First-principles data

Compound; Symmetry; System; Method; Result; expt.
SnWO4; P2/c; -; r2SCAN+U; energy of formation -1.92 eV per atom; SnWO4 (phase not stated): formation enthalpy = -1163 kJ/mol (298 K)
RbB4N4; P-6m2; -; r2SCAN+rVV10; net moment 0.00 μB per atom; -
Li2MgZnTi12N16; P4/mmm; -; DFT (r2SCAN); bulk modulus 270 GPa; -
Tc4GeSi; P4/mmm; -; isotropic Eliashberg theory in r2SCAN; superconducting temperature by isotropic Eliashberg theory in r2SCAN 1.2 K; -
In5S7; C2/m; -; DFT (r2SCAN); "shear modulus 23 GPa; Young's modulus 58 GPa"; -
CaScAu2; Fm-3m; -; phonons alone in r2SCAN, at 300 K; mean free path of electrons at 300 K in r2SCAN 5.5 nm; -
Sr2AgInAsPH2; R3m; -; DFT (r2SCAN); "density 4.78 g/cm³; energy above competing phases 78 meV/atom; cohesive energy 3.11 eV/atom"; -
Mg2Zr2(TeO6)(BO3)2; C2; (10-3) surface; DFT (r2SCAN); ionization potential 6.88 eV; -
Li2ZnTiO4; I-42m; -; r2SCAN+U; net moment 0.00 μB per atom; -
CuPdPt2O7; P-1; -; r2SCAN+U; volume 10.8 Å³ per atom; -
NiTa2O6; P42/mnm; -; r2SCAN+U; "density 8.41 g/cm³; energy above competing phases -35 meV/atom"; -
Cs2SnTe3; C2/m; -; hybrid DFT (HSE06); "calculated least direct gap 1.83 eV; calculated band gap with spin-orbit coupling 1.61 eV; density 4.19 g/cm³; energy above competing phases -10 meV/atom"; -